DFT results

HSE06 ΔSCF on r2SCAN geometries run on amorphous indium-gallium oxide (1:5 In:Ga), metal with a share of the trapped electrons at interstitial H (charge -1; with two electrons trapped on metals) (remark: not checked against measurements; a learned potential made the glass; without the cell's charged background, about 0.2 eV higher per unit of positive charge; some sites include a lasting rearrangement of the glass; most sites are probably less stable than at charge +1) finished: Ga 2p ⟨ΔEb⟩ over 5 Ga sites (zero at the mean Ga binding energy of the film without defects) = -0.57 eV, Ga 2p XPS binding-energy shift from the element's average in the defect-free film (lowest of 5 sites occupied by Ga) = -0.73 eV, Ga 2p core-level binding energy shift relative to the Ga average in the defect-free film (maximum over 5 sites where the atom is Ga) = -0.34 eV, In 3d ⟨ΔEb⟩ over 8 In sites (zero at the mean In binding energy of the film without defects) = -0.45 eV, In 3d XPS binding-energy shift from the element's average in the defect-free film (lowest of 8 sites occupied by In) = -0.66 eV, In 3d core-level binding energy shift relative to the In average in the defect-free film (maximum over 8 sites where the atom is In) = -0.23 eV
r2SCAN with half a core hole run on amorphous InGaZnO_x (In/Ga/Zn molar ratio 4/1/1), O atom (neighbours Ga at 1.85 Å (which has 5 O), In at 2.03 Å (4 O), In at 2.14 Å (6 O)), defect-free, melt-quenched sample 2, broadened by 1 eV, energy scale aligned to the experimental peak of ZnO (remark: not checked against measurements; a learned potential made the glass) finished: O K-edge absorption intensity at the top of peak 1 of 3 (as a cross section) = 1.05 Mb, O K-edge XANES peak height (absolute cross section, 2nd of 3 peaks) = 0.89 Mb, O K-edge absorption cross section at the 3rd of 3 peaks = 0.80 Mb
ωB97M-V//ωB97X-D3(BJ) run on O-loss channel forming NiO⁻ in DEA to gaseous NiO₂ (remark: not checked against measurements; unsure, as CCSD(T) disagrees; a ground state's spin is unsure) finished: reaction threshold energy from thermochemistry at 0 K = 1.63 eV
a collision-limit estimate on PBE0-D3(BJ) run on gas-phase reaction Ti(CH2SiMe3)Cl3 → TiCl3 + CH2SiMe3 (remark: not checked against measurements) finished: upper bound on log10(k∞/s⁻¹) at 200 °C = -5.2, upper bound on log10(k∞/s⁻¹) at 300 °C = -0.8, upper bound on log10(k∞/s⁻¹) at 400 °C = 2.3
r2SCAN + dilute-defect thermodynamics with r2SCAN vibrations run on OsSi [No. 221], native Os interstitial (Osᵢ), Os-Os dumbbell on the Os site, approximately along ⟨01-1⟩ (remark: not checked against measurements; uses lower magnetic states in which it wasn't relaxed) finished: log10 ceq (per lattice site) at 400 °C, stoichiometric composition = -61.2, log10 ceq (per lattice site) at 400 °C, Os-rich by 0.2 at.% = -57.1, log10 ceq (per lattice site) at 400 °C, Si-rich by 0.2 at.% = -65.3
r²SCAN run on α-quartz SiO₂ [No. 154], S-for-O substitution (S_O), N↑ − N↓ equivalent to 0 μB at q = +2 and 1 μB at q = +1 (remark: it has rearranged away from the named sites; the same atoms are lower as another defect; one charge would lose its carrier to a band; from an extrapolated curve; such values missed their lab check) finished: reorganisation energy λ for q = +2, starting at the q = +1 equilibrium geometry = 1.27 eV
PBEsol on r2SCAN+rVV10 geometries run on rocksalt MgO/BeO (110) superlattice, 1/1 stacking of cation planes, fully relaxed cell, P21 symmetry, pseudocubic setting a ≤ b (remark: not checked against measurements; the rock-salt cell is probably only metastable) finished: site-averaged aa component of the Mg Born effective charge tensor = 2.00 e, site-averaged b-axis Born effective charge of magnesium = 2.02 e, Born effective charge along c averaged over all Mg ions = 1.94 e, site-averaged aa component of the Be Born effective charge tensor = 1.84 e, site-averaged b-axis Born effective charge of beryllium = 1.51 e, Born effective charge along c averaged over all Be ions = 1.83 e
rev-vdW-DF2 run on CH₂CHCHO on the (111) surface of rhodium (remark: this method missed its lab check on binding energies) finished: Gibbs adsorption energy within the harmonic approximation at 200 °C and 10 Pa = -0.69 eV, Gibbs adsorption energy within the harmonic approximation at 300 °C and 10 Pa = -0.40 eV, Gibbs adsorption energy within the harmonic approximation at 400 °C and 10 Pa = -0.11 eV
r2SCAN+rVV10//rev-vdW-DF2 run on CH₃N on the Ni/Si-terminated (111) surface of NiSi (remark: the same calculation in rev-vdW-DF2 missed its lab check) finished: reaction energy to form it from the gases CH₄, NH₃ and H₂ = 0.15 eV
LAK on r2SCAN geometries run on amorphous InGaZnO4 of low density (4.75 g/cm³), O atom (neighbours Ga at 1.86 Å (which has 4 O), In at 2.10 Å (3 O), In at 2.19 Å (6 O); 2.96 Å from the defect) at an O vacancy holding one H (charge 0; as H on metal; the missing O was bonded to 2 In and 1 Zn; nearest metals Zn at 1.7 Å, In at 2.3 Å, In at 2.4 Å, Ga at 3.2 Å and Ga at 3.7 Å) (remark: a learned potential made the glass; this form is never the stable one in HSE06) finished: local s spin magnetization inside the PAW sphere = 0.009 electrons, α minus β p-electron population in the atom's PAW sphere = 0.052 electrons
harmonic transition-state theory on optB88-vdW//rev-vdW-DF2 run on elementary step SiH₃F* + * → SiH₂F* + H* on tetragonal MoSi₂(112) with Si termination (remark: the same calculation in rev-vdW-DF2 missed its lab check on barriers) finished: log10 k_fwd (s⁻¹) at 200 °C = 8.1, log10 k_fwd (s⁻¹) at 300 °C = 8.7, log10 k_fwd (s⁻¹) at 400 °C = 9.1, log10 of the reverse rate coefficient in s⁻¹ per surface site at 300 °C, for unit coverages of the reacting species = 0.6, log₁₀ of the surface reaction probability per collision from the gas phase at 300 °C = -3.5
PBE0-D3(BJ)/SMD//B3LYP-D4 run on Si(OSiH₃)(OH)₂–OSiH₃ + H₃O⁺(aq) (Si–O acid hydrolysis, SiO₂ cluster model), 3 additional explicit water molecules, 1 M etchant, associative mechanism (remark: this method missed its lab check; probably too high, as the hydronium must stay beside the bond) finished: product-complex free energy at 25 °C, referenced to the free reactants = 47.0 kJ/mol
B2GP-PLYP-D3(BJ)//ωB97X-D3(BJ) run on gas-phase dissociative ionization e⁻ + AlCl2(hfac) → AlCl2 + hfac⁺ (rearranged) + 2 e⁻, hfac: hexafluoroacetylacetonato (remark: not checked against measurements) finished: reaction threshold energy from thermochemistry at 0 K = 16.03 eV
B2GP-PLYP-D3(BJ)//ωB97X-D3(BJ) run on electron-impact ion-pair formation from gas-phase SbClBr₂ giving SbClBr⁺ and Br⁻ (remark: not checked against measurements) finished: reaction threshold energy from thermochemistry at 0 K = 7.69 eV
HSE06-D3(BJ)//r2SCAN+rVV10 run on amorphous HfO₂ with 6.7 OH/nm², reaction [C4H12NSi]* + Ru(tmm)(CO)3 → [C4H12NSi]Ru(tmm)(CO)2* + CO (Ru(tmm)(CO)3 = tricarbonyl(trimethylenemethane)ruthenium) at a full inhibitor layer of bis(dimethylamino)dimethylsilane (bound by SiMe2(NMe2)2 + H* → SiC4H12N* + C2H7N; 1.7 per nm²), cell footprint 1.19 nm² (remark: not checked against measurements; an unconfirmed saddle; one patch of a glass that a learned potential made) finished: saddle-point energy relative to the isolated reactants = 1.49 eV, activation barrier from the adsorbed state = 2.11 eV
PBEsol + Kubo-Greenwood run on TiC [No. 225], Si randomly substituted for Ti, Ti-site fraction 6%, overall site fraction 2.9/100, no phonons, direction-averaged (remark: not checked against measurements; the extrapolation to zero broadening is over 20% unsure; the cells have too few levels near the Fermi level for a sure extrapolation; unreliable and perhaps mostly an artifact, as the method gives even the perfect crystal a sizable resistivity; functionals differ widely on it) finished: residual electrical resistivity = 18.7 uOhm cm, residual resistivity per unit defect concentration = 6.5 μΩ cm per % of sites